Calculated properties

Compound	Space group	Method	Remark	Result
NaSbSr	Pnma, No. 62	HSE06	-	net spin moment 0.00 Bohr magnetons per atom
Al₆LiSc	Fm-3m, No. 225	anisotropic Eliashberg theory in PBEsol	-	anisotropic Eliashberg Tc 0.1 K
AlK₄NaS₄	I222, No. 23	HSE06	-	net spin moment 0.00 Bohr magnetons per atom
ordered InSe₀.₅S₀.₅	P4/mmm, No. 123	r²SCAN	-	net spin moment 0.00 Bohr magnetons per atom
K2BiH	Cmcm	an optimally tuned hybrid (PBE-based, with a spin-orbit correction)	-	calculated band gap indirectness (E_dir − Eg) from the optimally tuned hybrid 0.00 eV
As₂ILiO₃	P321, No. 150	r²SCAN+rVV10	-	mean atomic volume 18.6 Å^3/atom
PbBrCl	Pmn21	r²SCAN	-	mean atomic volume 31.9 Å^3/atom
Li2PtH6	Fm-3m	r²SCAN	-	net spin moment 0.00 Bohr magnetons per atom
orthorhombic perovskite O₃RhTm	-	r²SCAN	-	formation energy -2.51 eV atom⁻¹
Br₃HK₄	Pm-3m, No. 221	the Bethe-Salpeter equation (on r²SCAN's bands)	-	S1 exciton binding energy (BSE) 1.504 eV; energy of the first bright exciton relative to the lowest singlet exciton 0.000 meV; offset above S1 of the lowest singlet exciton that is not optically dark 0.000 meV; total oscillator strength density of the lowest-lying bright exciton 5.77 per nm³; lowest bright exciton oscillator strength for optimally polarised light 5.8 per nm³; singlet–triplet energy gap ΔEST 764.1 meV
titanite-type AlCaO₅Ta	-	DD-r²SCANH with spin-orbit coupling	-	calculated VBM–CBM gap 6.85 eV
Sr2RhH4	I4/mmm	r²SCAN	-	B 42 GPa; modulus of rigidity 23 GPa; Young's modulus 59 GPa
Mg3GeSe4	R3m	r²SCAN+rVV10	-	hole effective mass in the heaviest direction 0.05 mₑ; splitting between the top two valence bands at the VBM 2.80 eV; minimum CB to CB+1 separation ΔE_min around the CBM 0.00 eV; minimum splitting between the top two valence bands near the VBM 2.70 eV; magnitude of the exchange splitting of the conduction band edge 0.00 eV; abs(Ev↑ − Ev↓) 0.00 eV
GeS₂	Ibam, No. 72	r²SCAN+rVV10 with independent particles and HSE06's gap, where absorption reaches 1 per μm	by direct transitions alone, 0.73 eV above the indirect gap	photon energy at which the absorption coefficient reaches 1 μm⁻¹ 3.76 eV
Cd₂GaMg₆	P-62m, No. 189	r²SCAN	-	calculated density 3.89 g/cc; formation energy ΔEcp relative to the most competing phases -3 meV/atom; atomization energy per atom 1.81 eV atom⁻¹; total density of states (TDOS) at EF 0.35 per eV per atom
BrSSb	Pmmn, No. 59	r²SCAN+D4	-	DOS effective mass of electrons mde 1.41 mₑ; minimum CB to CB+1 separation ΔE_min around the CBM 0.00 eV; electron effective mass in the lightest direction 0.04 mₑ; maximum directional electron effective mass 4.32 mₑ; vertical energy gap from the conduction band edge to the next band up 0.00 eV; hole density-of-states effective mass 1.39 mₑ